Computed values

| crystal | symmetry | case | theory | remark | result |
|---|---|---|---|---|---|
| diamond-cubic Ge | Fd-3m, no. 227 | H interstitial defect neighboring a lattice vacancy, trigonal C_3v center with net charge -3, cell parameters taken from experiment | DFT (r2SCAN) | the cell may be too small | defect bond length d_H-Ge from a single-k-point calculation in the 64-site supercell 1.548 Å; total magnetic moment (spin contribution) 0 Bohr magnetons |
| monoclinic HfO2 | P21/c | Si on Hf's site next to Y on Hf's site, charge -1, C1 symmetry | DFT (r2SCAN) | the structure may be metastable in r2SCAN | mean Si–O distance (defect Si to 3 O neighbours) 1.645 Å; total magnetic moment (spin contribution) 0 Bohr magnetons |
| the reaction Ni(tmeda)Cl2* → NiCl2* + tmeda* on Al/Ni-terminated NiAl(110) | - | tmeda: tetramethylethylenediamine | rev-vdW-DF2 | this method missed its lab check; the path may rise further; only an estimate, as no saddle converged | E_TS − E_IS, with the adsorbed reactant as initial state 0.43 eV; saddle-point energy with respect to the gaseous reactant -1.18 eV |
| elementary step SiH3OC(CH3)(CHC(CH3)(O))* → SiH2OC(CH3)(CHC(CH3)(O))* + H* over the Co/Si-terminated CoSi(100) slab | - | - | optB88-vdW//rev-vdW-DF2 | the same calculation in rev-vdW-DF2 missed its lab check; a lower, chelated state may have been missed; it probably has a faster way to split | E_TS − E_IS, with the adsorbed reactant as initial state 0.22 eV |
| Ga2O3 in the amorphous state | - | Ga atom (bonded to 5 O; 2.97 Å from the defect) at interstitial H (charge -1; as H on metal; nearest metals Ga at 1.5 Å, Ga at 2.9 Å, Ga at 2.9 Å, Ga at 3.0 Å and Ga at 3.0 Å) | HSE06 on r²SCAN geometries | such values missed their lab check; a learned potential made the glass; usually not the lowest form at this charge; includes a lasting rearrangement of the glass | quadrupole interaction constant C_Q of the ⁷¹Ga nucleus 17.9 MHz |
| aqueous cleavage of the Ti-N bond of Ti(NH2)3-NHTi(NH2)3 (a cluster model of a nitrogen-rich nitride of Ti) by HF2⁻ | - | explicit solvation by 3 further H2O, 1 mol dm⁻³ etchant, mechanism in which the metal first coordinates the new ligand | ωB97M-V/SMD//B3LYP-D4 | this method missed its lab check; the change with temperature is unreliable; the metal has fewer neighbors than in many solids, so may react far more easily than its film; the metal may hold too few waters; ωB97M-V's barriers on metals are below measured ones; forms with a further bridge, which can be much lower, were left out | ΔG‡(80 °C, largest rise from reactants or any earlier minimum, incl. off-path) 45.5 kJ/mol; common logarithm of the transition-state theory (TST) rate per bond per second in 1 molar etchant at 80 °C 6.1 |
| adsorbed SiH3N(CH3)2 on Si-terminated TaSi2(10-12) | - | - | optB88-vdW//rev-vdW-DF2 | the same calculation in rev-vdW-DF2 missed its lab check; some starts fell apart, so it may be short-lived | energy of adsorption (negative = exothermic) -1.48 eV; E_f (vs. CH4(g), NH3(g), SiH4(g), H2(g)) 0.10 eV |
| electron-induced heterolysis MnO(OH) → MnO⁺ + OH⁻ in the gas phase | - | - | ωB97M-V//ωB97X-D3(BJ) | not checked against measurements; spin-contaminated | 0 K thermochemical limit for the reaction 10.53 eV |
| In(OH)2(H2O)–OSn(OH)3 in aqueous solution | - | reactant state, dash marks the bond to be attacked | B3LYP-D4/C-PCM | - | In–O_LG distance (LG: leaving group) 2.065 Å |
| neon–germanium neutral-atom pair in isolation | - | state: lowest found, energy reference: free atoms | scalar-relativistic CCSD(T) | not checked against measurements | interaction energy at a separation of 1.8 Å 1.655 eV; interaction energy at a separation of 2 Å 0.797 eV; interaction energy at a separation of 2.2 Å 0.376 eV; interaction energy at a separation of 2.4 Å 0.168 eV; interaction energy at a separation of 2.6 Å 0.068 eV |
| 0.25 ML O(fcc)/Ir(111)-(2×2) | - | F atom (bonded to Ir of the surface; one of 2 alike) of reacted XeF2 (split into Xe (on Ir) and 2 × F (on Ir)), at a coverage of 0.98/nm² | r²SCAN+rVV10 | other products may be lower | F–Ir bond length to the surface 1.94 Å; height above the topmost non-hydrogen atom of the adsorbate-free surface 0.7 Å |
| gaseous TiO | - | name: titanium monoxide | PBE0-D3(BJ)//ωB97X-D3(BJ) | the singlet is spin-contaminated, so the true gap is probably about twice this | singlet energy relative to the triplet (without ZPE) 0.34 eV |